Calculated properties

Within DFT-HSE06, the antimony vacancy in CdGaSbS (R3m, #160) (remark: further charges may be stable) is found to have a charge-state transition level (-/+) referenced to the VBM of 0.43 eV and a charge-state transition level (-/+) under the CBM of 0.48 eV.